Calculated properties

## Co4Si in R-3m
DFT-r2SCAN results
mass per unit volume: 8.16 g/cm³
formation energy ΔEcp relative to the most competing phases: 20 meV/atom
E_coh per atom: 4.89 eV per atom
electronic DOS g(EF): 0.77 per eV per atom

## Co8Ni3Cu3 in P4/mmm
DFT-r2SCAN results
mass per unit volume: 9.14 g/cm³
formation energy ΔEcp relative to the most competing phases: 28 meV/atom
E_coh per atom: 4.52 eV per atom
electronic DOS g(EF): 0.67 per eV per atom

## Ba2OsO5 in P4/mmm
DFT-r2SCAN results
mass per unit volume: 6.68 g/cm³
E_coh per atom: 5.51 eV per atom

## Tl2UTcO6 in Fm-3m
DFT-r2SCAN results
mass per unit volume: 9.86 g/cm³
E_coh per atom: 5.33 eV per atom

## Pb2Bi2Te5 in P-3m1
r2SCAN+rVV10 results
mass per unit volume: 7.70 g/cm³
formation energy ΔEcp relative to the most competing phases: 68 meV/atom
E_coh per atom: 2.95 eV per atom
electronic DOS g(EF): 0.07 per eV per atom
measured: Pb2Bi2Te5 (Pb2Bi2Se5 type, P-3m1): density = 8.1 g/cm³ (film, from lattice parameters, electron diffraction)

## ZnGeI4 in Pm
r2SCAN+D4 results
mass per unit volume: 4.68 g/cm³
formation energy ΔEcp relative to the most competing phases: 42 meV/atom

## Mn3CP in I4/mcm
DFT-r2SCAN results
mass per unit volume: 6.09 g/cm³
formation energy ΔEcp relative to the most competing phases: 90 meV/atom
E_coh per atom: 4.40 eV per atom
electronic DOS g(EF): 0.42 per eV per atom

## Ba2SrUO6 in R-3
DFT-r2SCAN results
mass per unit volume: 6.63 g/cm³
formation energy ΔEcp relative to the most competing phases: 7 meV/atom
E_coh per atom: 6.18 eV per atom

## Ca3Al in Fm-3m
DFT-r2SCAN results
mass per unit volume: 1.96 g/cm³
formation energy ΔEcp relative to the most competing phases: 115 meV/atom
E_coh per atom: 2.51 eV per atom
electronic DOS g(EF): 0.79 per eV per atom
measured: Ca3Al (amorphous): density = 1.8 g/cm³

## RbVWO6 in Cc, spin-restricted
DFT-r2SCAN results
mass per unit volume: 5.22 g/cm³
E_coh per atom: 5.83 eV per atom

## Ni6Sb2O11 in P-1
r2SCAN+U results
mass per unit volume: 6.20 g/cm³

## C3S2Cl4 in Cmcm
r2SCAN+D4 results
mass per unit volume: 1.98 g/cm³
formation energy ΔEcp relative to the most competing phases: 140 meV/atom